compound	symmetry	case	method	work function [eV]
(110) PdNa2P surface	Cmcm	-	r²SCAN+rVV10	2.73
(001) InAu3 surface	Pmmn	-	r2SCAN meta-GGA	4.88
(100) Be2IrTi surface	Fm-3m	-	r2SCAN meta-GGA	4.54
(130) ZnZr3N surface	Cmcm	-	r2SCAN meta-GGA	3.71
(110) CoCaSi2 surface	Cmcm	spin polarisation off	r2SCAN meta-GGA	2.89
ZrRh3B	Pm-3m	(111) surface	r2SCAN meta-GGA	4.96
(010) Nb2B3 surface	Cmcm	-	r2SCAN meta-GGA	4.02
TaCo3Ga2	P-3m1	(10-10) surface	r2SCAN meta-GGA	4.64